Calculated properties

RuNbTi3 (R3m) by r²SCAN → ΔH_f -0.32 eV per atom
Nb2HfCN2 (I4mm) by r²SCAN → cell volume per atom 11.3 Å^3/atom
tellurium disulfide (P-3m1) by M08-HX → calculated band gap 2.61 eV
Ir3Fe (P4/mmm), +1.5% biaxial strain parallel to (001) by vdW-DF-C09 → net magnetization 0.00 Bohr magnetons per atom